Calculated properties

With PBEsol, we obtain for a neutral Si vacancy (site 6 of 6) in SnSi11 [P-4m2] (24-atom cell, Sn-rich) an E$_f$ of 3.23 eV. Calculations on a neutral Zr vacancy in ZrN [P63/mmc] (36-atom cell, Zr-rich) with r2SCAN yield an E$_f$ of 4.18 eV. With LDA, we obtain for a neutral niobium vacancy (V$_{Nb}$) (next to 6 P) in hexagonal NbPBr [P$\bar{6}$m2] (in-plane strain: -0.75% biaxial, plane: (0001), cell size: 24 atoms, μ$_i$ = μ$_i$(pure element)) (remark: doubtful: it includes the strain energy of another functional's geometry) an E$_f$ of 2.52 eV. Calculations on a neutral platinum vacancy (V$_{Pt}$) (site 2 of 3) in monoclinic CoPt$_3$Si$_4$ [Pm] (32-site supercell, all Δμ = 0 relative to the elemental phases) with PBE yield an E$_f$ of 2.12 eV.